Computed values

PBEsol run on Pd2Co(001) surface [Immm, #71], 12.1 Å thick finished: vacuum work function = 4.7 eV
PBEsol run on IrCs2ClBr5(100) surface [I4mm, #107], 14.7 Å thick finished: vacuum work function = 5.9 eV
r2SCAN run on Sc4RhAu2Ag [R-3m], (10-10) surface, 5.4 Å film finished: γ_surf = 1.4 J/m^2
PBEsol run on GaMo2C, (10-10) thin film, roughly 8 Å in thickness, outermost Ga sites occupied by In finished: D(E) averaged from about 0.2 eV below to about 0.2 eV above E_F = 0.747 states/eV per atom
HSE06 run on A15 SnMo3 [Pm-3n, #223], Ga_Sn defect, 1 out of 8 finished: ΔE_sub = -0.9 eV
r2SCAN run on In5FeLa [P4/mmm, #123], H_i⁰ defect, 28-atom host supercell (remark: not the ground state) finished: D(E) averaged from about 0.4 eV below to about 0.4 eV above E_F = 0.482 states/eV per atom, spin polarization around the Fermi energy = -18.68 %, total spin moment per cell = 7.113 μB, largest on-site spin moment = 2.313 μB
r2SCAN run on AlPdLu(10-10) surface [P-62m, #189], 12.4 Å thick finished: γ_surf = 1.7 J/m^2
r2SCAN run on YRu2Zn2C [P4/mmm], N substituting for C, 1 in 4 finished: D(E) averaged from about 0.4 eV below to about 0.4 eV above E_F = 0.404 states/eV per atom